Computed values

Task: estimate the r2SCAN ΔSCF result for an In atom (with a share of the trapped electrons; neighbours O at 2.09, 2.10 and 2.15 Å; nearest metal In at 2.68 Å; 1.49 Å from the defect) at an O vacancy (charge 0; the missing O was bonded to 3 In and 1 Ga; nearest metals In at 1.5 Å, In at 2.1 Å, In at 2.4 Å, Ga at 2.8 Å and In at 3.7 Å) in a-InGaZnO4 obtained at a quenching rate of 270 K ps⁻¹ (remark: not checked against measurements; a learned potential made the glass).
Answer: In 3d XPS binding energy shift vs. the mean over In atoms in the defect-free film 0.26 eV